Calculated properties

An O atom (bonded to 3 Ga at 1.83 to 1.94 Å) in amorphous In-Ga-O with In:Ga = 1:5 (quenched sample no. 6, free of defects) was studied in LAK on r2SCAN geometries (remark: such values missed their lab check; a learned potential made the glass), where its quadrupole coupling C_Q of ¹⁷O equals 5.20 MHz.

Within harmonic transition-state theory on r2SCAN+rVV10//rev-vdW-DF2, decomposition of surface-bound Ni(CH2CHCH2) to Ni* and CH2CHCH2* on Al-terminated NiAl (100) (remark: the same calculation in rev-vdW-DF2 missed its lab check on barriers) is found to have a log10 of the forward rate constant in s⁻¹ (200 °C) of 1.5, a log10 of the forward rate constant in s⁻¹ (300 °C) of 3.5, a log10 of the forward rate constant in s⁻¹ (400 °C) of 4.9 and a log10 of the backward rate constant in s⁻¹ (300 °C, per site at unit coverages) of 5.8.

Within r2SCAN, an In atom (bonded to 6 O; 3.60 Å from the defect) at an O vacancy holding one H (charge +1; as H on metal; the missing O was bonded to 4 Zn; nearest metals Zn at 1.9 Å, Zn at 2.0 Å, Zn at 2.0 Å, Zn at 2.6 Å and In at 3.0 Å) in amorphous In-Zn-O with In:Zn = 1:5 (remark: not checked against measurements; a learned potential made the glass; without the cell's charged background, about 0.2 eV higher per unit of positive charge; with the core hole its sign may differ) is found to have an initial-state In 1s binding-energy shift (relative to its element's mean in the defect-free film) of -0.23 eV and an initial-state In 1s binding-energy shift (relative to the same atom without the defect) of 0.04 eV.

the reaction Cu(dmap)2(g) → Cu(s) + Hdmap(g) + CH3N(CH3)CH2C(CH3)O(g) (Hdmap: 1-dimethylamino-2-propanol, dmap: 1-dimethylamino-2-propoxide) was studied in r2SCAN+rVV10//rev-vdW-DF2 (remark: this method missed its lab check, putting depositions too far uphill), where its electronic reaction energy equals -0.34 eV, its reaction free energy with each gas at 1 bar (200 °C) equals -1.45 eV, its reaction free energy with each gas at 1 bar (300 °C) equals -1.67 eV and its reaction free energy with each gas at 1 bar (400 °C) equals -1.89 eV.

Within RPBE//r2SCAN+rVV10, the reaction Cu(NMe3)* + NMe3(g) → Cu(NMe3)2* at a top Cu atom (originally bonded to 3 Cl) on CuCl (110) surface (1.60 nm² supercell) (remark: not checked against measurements; the whole slab distorted, so it may not be the real surface) is found to have a reaction energy of the ligand's uptake of 0.13 eV.

(Mg, Zr) co-doped layered hexagonal AlN with 8.33% Mg and 8.33% Zr on the cation sites, layers held flat (in-plane cell vectors of the wurtzite phase's (0001) plane scaled by -1% biaxial strain, one special quasi-random Al40Mg4Zr4N48 cell) was studied in PBEsol (remark: not checked against measurements), where its lattice constant a equals 3.151 Å and its lattice constant c equals 4.535 Å.

Within TASK, interstitial carbon near the interface between amorphous Al2O3 and the underlying amorphous InGaZn4O7 (on the amorphous InGaZn4O7 side of interface 1 at 1.8 Å, 3 O neighbours in the +4 state and 1 O + 2 Zn in the 0 state) (remark: one site in one model; the glass itself may hold the carrier; not converged with the cell's size; its depth differs with its charge; the same calculation in HSE06 missed its lab check) is found to have a transition level above valence band of amorphous InGaZn4O7 (+4/+2) of 1.37 eV.

a (001)-stacked superlattice of perovskite-structured BaTiO3 and BaSnO3 (2/2 superlattice, fully relaxed, space group Amm2) was studied in r2SCAN+rVV10 (remark: not checked against measurements), where its mean bond length of Ba equals 2.875 Å, its shortest bond of Ba equals 2.773 Å, its effective coordination number of Ba equals 11.9, its largest displacement of Ba from its ideal site equals 0.12 Å, its mean bond length of Ti equals 1.931 Å and its shortest bond of Ti equals 1.850 Å.

A Ga atom (bonded to 4 O; 3.31 Å from the defect) at an O vacancy holding one H (charge +1; as H on metal; the missing O was bonded to 3 Ga; nearest metals Ga at 1.7 Å, Ga at 2.1 Å, Ga at 2.3 Å, Ga at 3.3 Å and Ga at 3.3 Å) in Ga2O3 (amorphous) was studied in HSE06 on r2SCAN geometries (remark: such values missed their lab check; a learned potential made the glass), where its quadrupole coupling C_Q of ⁷¹Ga equals -17.0 MHz.

Within optB88-vdW//rev-vdW-DF2, N(CH3)3* → CH3N(CH2)CH3* + H* on D0₂₃-ZrAl3(110), Al-terminated (remark: the same calculation in rev-vdW-DF2 missed its lab check) is found to have an activation barrier from the adsorbed reactant of 1.51 eV and an energy of the transition state relative to the gas-phase reactant of 0.31 eV.

A substitutional carbon impurity at the oxygen site adjacent to a substitutional titanium impurity at the hafnium site (C(O)–Ti(Hf)) in monoclinic hafnium(IV) oxide [P21/c] (charge -1, spin 1/2, on the O site with 4 Hf at a mean 2.20 Å, about C1 symmetry, nucleus: Hf with 6 O at 2.03 to 2.26 Å and 1 C at 2.34 Å, 2.34 Å from the atom with the most spin) was studied in HSE06 (remark: this charge is never the stable one), where its net spin on the atom (in its Voronoi cell) equals 0.078 electrons, its net s spin on the atom (in its PAW sphere) equals 0.003 electrons, its net p spin on the atom (in its PAW sphere) equals 0.008 electrons and its net d spin on the atom (in its PAW sphere) equals 0.058 electrons.

A substitutional palladium impurity at the indium site (Pd(In)) in cubic diindium trioxide (In site type: 6 × O at mean 2.18 Å, spin polarization 0 μB at q = +1 and 1 μB at q = 0) was studied in r2SCAN (remark: one charge would lose its carrier to a band; the host also self-traps holes; from an extrapolated curve; such barriers missed their lab check, and real ones can be far lower), where its Marcus capture barrier (hole capture at charge 0) equals 0.14 eV.

Within rev-vdW-DF2, the reaction Rh(acac)(CO)2* → Rh(CH3C(O)CHC(CH2)O)(CO)2* + H* on Rh(211) precovered with 7.3 CO per nm² (1.78 nm² cell, acac: acetylacetonate) (remark: this method missed its lab check on clean surfaces' barriers; the barrier may be too high, as the path starts above the reactants' lowest state; it binds differently on the clean surface) is found to have an energy of the transition state less that on the clean surface, both relative to the gas of 1.79 eV.

The bound F–vacancy pair, with the vacancy on the Hf site, in HfB2 (hafnium diboride) [P6/mmm] (F adjacent to 6 B and 2 Hf, including the cost of creating the vacancy, HF as F source with H2 as by-product, elemental reservoir for the removed Hf) was studied in r2SCAN+rVV10 on rescaled r2SCAN geometries (remark: not checked against measurements), where its solution energy (without zero-point energy) equals 7.62 eV and its solution energy (with zero-point energy from r2SCAN) equals 7.56 eV.

Within ωB97X-D3(BJ), the oxidative addition of HI to Rh(hfac)(CO) in the gas phase, giving RhH(hfac)I(CO) (hfac: hexafluoroacetylacetonate) is found to have a Hirshfeld charge on the Rh in the first reactant of 0.31 e, a I-H distance (reacting bond in the second reactant) of 1.61 Å, a I-H Mayer bond order (reacting bond in the second reactant) of 0.99 and a Hirshfeld charge on the I in the second reactant of -0.06 e.

Within LDA, In-doped rutile TiO2 with 2 In replacing Ti and 1 O vacancy per 16 formula units (most stable of the configurations considered, sp. gr. P1, a ≤ b (ideal rutile axes), single domain at 0 K, cell fixed at its stress-free shape and volume) (remark: the same calculation in r2SCAN+rVV10 missed its lab check; the rutile cell can't hold a distortion that may lower it; undoped rutile TiO2 comes out much too soft) is found to have a lowest principal static permittivity of 38.7, a middle principal static permittivity of 76.1 and a highest principal static permittivity of 157.